First-principles data

## Sr (strontium) (Im-3m, cubic), (001) facet, 16.3 Å thick film
r2SCAN+rVV10 results
remark: doubtful: it includes the strain energy of another functional's geometry
surface energy: 0.43 J/m2

## C15 V2Zr (Fd-3m, cubic), Ta dopant on a vanadium site (Ta(V)), 1-in-16 replacement
PET-OMat-S (machine-learned potential) results
substitution energy: 0.05 eV

## MgN2Ru (R3m, rhombohedral)
PBE results
lowest optical phonon at the zone centre (negative if imaginary): 99.56 cm⁻¹

## CoPd3 (Pm-3m), (111) surface, 4.5 Å film
r2SCAN+rVV10 results
work function: 5.07 eV

## Al3P2As, (100) film, about 8 Å thick ({110} on the underlying cubic axes)
optB86b-vdW results
ionization energy: 5.78 eV

## wurtzite aluminum phosphide (P63mc, hexagonal)
HSE06@PBE results
calculated band gap: 2.68 eV
experiment: AlP (F-43m): band gap 2.42 eV (298 K)

## Ni2Rh3Ru (C2/m, monoclinic)
PBEsol results
calculated band gap: 0.00 eV

## CsSrCl3 (Cmcm), (110) surface, 12.4 Å film
HSE06@PBE results
electron affinity: 1.62 eV